Simulation summary

Task: estimate the r2SCAN+U result for BaNi2Sn2O7 (I4/mmm) (at 300 K).
Answer: ω at 50% κ_ph accumulation (100 nm grains) 128 cm⁻¹ and ω at 90% κ_ph accumulation (100 nm grains) 278 cm⁻¹

Task: estimate the HSE06 + spin-orbit coupling result for electrons in BaMg2Si2O7 (C2/c).
Answer: Seebeck coefficient α for a doping density of 1e+18/cm³ at 900 K -528 μV K⁻¹, Seebeck coefficient α for a doping density of 1e+19/cm³ at 900 K -331 μV K⁻¹ and Seebeck coefficient α for a doping density of 1e+20/cm³ at 900 K -151 μV K⁻¹

Q: What does r2SCAN give for tetragonal Zr₂Pd₂InBi (I4̄2d, #122)?
A: The average on-site force constant of Zr is 144 N/m, the average on-site force constant of Pd is 144 N/m, the average on-site force constant of In is 131 N/m and the average on-site force constant of Bi is 150 N/m.

Q: What does r2SCAN give for rhombohedral Na₃Ir(NO₂)₆ (R3̄m, #166)?
A: The frequency ω of the strongest infrared-active mode is 1460 cm⁻¹, the band strength A of the most intense IR absorption is 3547 km/mol, the combined IR intensity of all vibrational modes is 8460 km/mol and the highest infrared-active longitudinal optical mode frequency is 1536 cm⁻¹.

Task: estimate the r2SCAN+rVV10 result for orthorhombic CsCeCdSe₃ (Cmcm, #63) (evaluated at temperature T = 300 K).
Answer: lattice thermal conductivity κ_L of an individual 100 nm crystallite along the a axis 1.4 W m⁻¹ K⁻¹, phonon thermal conductivity in the b direction inside one 100 nm grain 0.42 W m⁻¹ K⁻¹ and intragrain lattice thermal conductivity along c for a grain size of 100 nm 0.94 W m⁻¹ K⁻¹

Q: What does r2SCAN + spin-orbit coupling give for electrons in the conduction band of ilmenite AgSbO₃ (R3̄, #148) (remark: The undoped crystal's own electrons and holes change the coefficient by 10 μV/K or more up to 10¹⁸ per cm³ at 600 K and up to 10¹⁹ at 900 K, and the second set's often at heavier doping and lower temperature too. Those values hang on the gap, and on giving electrons and holes the same relaxation time. r2SCAN usually makes a gap too narrow. HSE06 gives these bands a gap of 1.79 eV)?
A: The Seebeck coefficient α for a doping density of 1e+18/cm³ at 900 K is -279 μV K⁻¹, the Seebeck coefficient α for a doping density of 1e+19/cm³ at 900 K is -252 μV K⁻¹ and the Seebeck coefficient α for a doping density of 1e+20/cm³ at 900 K is -107 μV K⁻¹.

Q: What does r2SCAN + spin-orbit coupling give for electrons in Pd3PtS4 (P42/m) (remark: The undoped crystal's own electrons and holes change the coefficient by 10 μV/K or more up to 10¹⁹ per cm³ at 300 K, up to 10²⁰ at 600 K and up to 10²⁰ at 900 K, and the second set's often at heavier doping and lower temperature too. Those values hang on the gap, and on giving electrons and holes the same relaxation time. r2SCAN usually makes a gap too narrow. HSE06 gives these bands a gap of 0.76 eV)?
A: The Seebeck coefficient α for a doping density of 1e+18/cm³ at 600 K is -16 μV K⁻¹, the Seebeck coefficient α for a doping density of 1e+19/cm³ at 600 K is -38 μV K⁻¹, the Seebeck coefficient α for a doping density of 1e+20/cm³ at 600 K is -128 μV K⁻¹ and the Seebeck coefficient α for a doping density of 1e+21/cm³ at 600 K is -78 μV K⁻¹.

Task: estimate the r2SCAN result for monoclinic BaSrPtO₃ (C2/m, #12).
Answer: vibrational contribution to the free energy at 50 K 45 meV atom⁻¹, vibrational contribution to the free energy at 100 K 41 meV atom⁻¹, vibrational contribution to the free energy at 200 K 25 meV atom⁻¹, vibrational contribution to the free energy at 298 K 0.0 meV atom⁻¹, vibrational contribution to the free energy at 600 K -118 meV atom⁻¹ and vibrational contribution to the free energy at 1000 K -333 meV atom⁻¹

Task: estimate the r2SCAN+rVV10 result for tetragonal C₂HK₅N₄ (P4/ncc, #130).
Answer: c_V(298 K) 0.818 kJ/(kg K)

Q: What does r2SCAN give for trigonal BiRhTiO₆ (P312, #149)?
A: The rms thermal displacement of Bi atoms parallel to c at 298 K is 0.066 angstrom, the square root of the mean-square displacement (MSD) of Bi along an axis normal to c at 298 K is 0.071 angstrom, the rms thermal displacement of Rh atoms parallel to c at 298 K is 0.066 angstrom, the square root of the mean-square displacement (MSD) of Rh along an axis normal to c at 298 K is 0.057 angstrom, the rms thermal displacement of Ti atoms parallel to c at 298 K is 0.083 angstrom and the square root of the mean-square displacement (MSD) of Ti along an axis normal to c at 298 K is 0.080 angstrom.

Task: estimate the HSE06 result for tetragonal SrAu₂S₂ (I4₁/amd, #141).
Answer: ε_inf 6.03, RI 2.46, Δn 0.018, sub-bandgap reflectance 0.177 and optical polarizability 17.7 Å³ per formula unit

Q: What does r2SCAN give for hexagonal TbNiAl (P6̄2m, #189)?
A: The ħω_max is 40 meV.

Q: What does r2SCAN + spin-orbit coupling give for electrons in RhSbSe (P213) (remark: The undoped crystal's own electrons and holes change the coefficient by 10 μV/K or more up to 10¹⁸ per cm³ at 600 K and up to 10¹⁹ at 900 K, and the second set's often at heavier doping and lower temperature too. Those values, of which some even have their sign reversed, hang on the gap, and on giving electrons and holes the same relaxation time. r2SCAN usually makes a gap too narrow. HSE06 gives these bands a gap of 1.13 eV)?
A: The Seebeck coefficient α for a doping density of 1e+18/cm³ at 300 K is -685 μV K⁻¹, the Seebeck coefficient α for a doping density of 1e+19/cm³ at 300 K is -486 μV K⁻¹, the Seebeck coefficient α for a doping density of 1e+20/cm³ at 300 K is -291 μV K⁻¹ and the Seebeck coefficient α for a doping density of 1e+21/cm³ at 300 K is -114 μV K⁻¹.

Task: estimate the r2SCAN result for hexagonal YPO₄.
Answer: maximum phonon wavenumber 1179 cm⁻¹, maximum ω_LO(Γ) 1173 cm⁻¹, phonon band center 477 cm⁻¹, first-moment Debye temperature 915 K, largest phonon DOS gap 330 cm⁻¹ and ZPE 88.7 meV atom⁻¹

Task: estimate the r2SCAN result for monoclinic Na₂Dy₂B₂TeO₁₀ (P2₁/c, #14).
Answer: average phonon frequency of the Na atoms 167 cm⁻¹, average phonon frequency of the Dy atoms 146 cm⁻¹, average phonon frequency of the B atoms 899 cm⁻¹, average phonon frequency of the Te atoms 262 cm⁻¹ and average phonon frequency of the O atoms 480 cm⁻¹

Q: What does r2SCAN give for SrCaAs2 (P-62m)?
A: The powder SHG coefficient is 2.68 pm/V, the largest second-harmonic generation d coefficient for all-parallel polarisations is 3.88 pm/V and the Miller's delta is 0.009 pm/V.

Q: What does HSE06 + spin-orbit coupling give for electrons in the conduction band of monoclinic CaSn₅Te₆ (C2/m, #12)?
A: The max. power factor/τ (T = 300 K) is 17 ×10¹⁰ W/(m K² s), the max. power factor/τ (T = 600 K) is 45 ×10¹⁰ W/(m K² s) and the max. power factor/τ (T = 900 K) is 76 ×10¹⁰ W/(m K² s).

Q: What does r2SCAN + spin-orbit coupling give for electrons in the conduction band of tetragonal BPSe₄ (I4̄, #82)?
A: The Seebeck coefficient α for a doping density of 1e+18/cm³ at 900 K is -639 μV K⁻¹, the Seebeck coefficient α for a doping density of 1e+19/cm³ at 900 K is -441 μV K⁻¹, the Seebeck coefficient α for a doping density of 1e+20/cm³ at 900 K is -246 μV K⁻¹ and the Seebeck coefficient α for a doping density of 1e+21/cm³ at 900 K is -83 μV K⁻¹.

Task: estimate the HSE06 + spin-orbit coupling result for holes in the valence band of tetragonal Zn₂SnSiN₄ (I4̄, #82).
Answer: Seebeck coefficient α for a doping density of 1e+18/cm³ at 900 K 858 μV K⁻¹, Seebeck coefficient α for a doping density of 1e+19/cm³ at 900 K 659 μV K⁻¹, Seebeck coefficient α for a doping density of 1e+20/cm³ at 900 K 461 μV K⁻¹ and Seebeck coefficient α for a doping density of 1e+21/cm³ at 900 K 266 μV K⁻¹

Q: What does r2SCAN + spin-orbit coupling give for electrons in the conduction band of antifluorite Li₂Te?
A: The Seebeck coefficient α for a doping density of 1e+18/cm³ at 600 K is -550 μV K⁻¹, the Seebeck coefficient α for a doping density of 1e+19/cm³ at 600 K is -353 μV K⁻¹, the Seebeck coefficient α for a doping density of 1e+20/cm³ at 600 K is -168 μV K⁻¹ and the Seebeck coefficient α for a doping density of 1e+21/cm³ at 600 K is -48 μV K⁻¹.

Q: What does r2SCAN and HSE06 give for triclinic Gd₃Lu₅O₁₂ (P1, #1) (remark: signs depend on the cell's orientation)?
A: The piezoelectric coefficient e11 is 0.04 C/m2, the piezoelectric coefficient e12 is 0.03 C/m2, the piezoelectric coefficient e13 is 0.05 C/m2, the piezoelectric coefficient e14 is 0.00 C/m2, the piezoelectric coefficient e15 is 0.00 C/m2 and the piezoelectric coefficient e16 is 0.01 C/m2.

Task: estimate the r2SCAN + spin-orbit coupling result for electrons in Y2SiO5 (Pnma).
Answer: Seebeck coefficient α for a doping density of 1e+18/cm³ at 600 K -688 μV K⁻¹, Seebeck coefficient α for a doping density of 1e+19/cm³ at 600 K -492 μV K⁻¹, Seebeck coefficient α for a doping density of 1e+20/cm³ at 600 K -307 μV K⁻¹ and Seebeck coefficient α for a doping density of 1e+21/cm³ at 600 K -157 μV K⁻¹

Q: What does r2SCAN + spin-orbit coupling give for electrons in Mg3Cu2Zn2P4 (P-3m1) (remark: The undoped crystal's own electrons and holes change the coefficient by 10 μV/K or more up to 10²⁰ per cm³ at 300 K, up to 10²⁰ at 600 K and up to 10²⁰ at 900 K, and the second set's often at heavier doping and lower temperature too. Those values hang on the overlap, and on giving electrons and holes the same relaxation time. r2SCAN can close a real gap. HSE06 gives these bands a gap of 0.13 eV)?
A: The Seebeck coefficient α for a doping density of 1e+18/cm³ at 600 K is -13 μV K⁻¹, the Seebeck coefficient α for a doping density of 1e+19/cm³ at 600 K is -16 μV K⁻¹, the Seebeck coefficient α for a doping density of 1e+20/cm³ at 600 K is -41 μV K⁻¹ and the Seebeck coefficient α for a doping density of 1e+21/cm³ at 600 K is -52 μV K⁻¹.

Task: estimate the r2SCAN result for cubic TiMnIrGe (F4̄3m, #216) (evaluated at temperature T = 300 K).
Answer: median heat-carrier MFP 48 nm, median phonon group velocity (heat-carrying modes) 2.8 km/s and median heat-carrier lifetime 16 ps